Crystal, Space group, Method, RPBE ΔE_ads(*H) [eV]
Pd6Au3Ga, "P21/m, monoclinic", RPBE, -0.44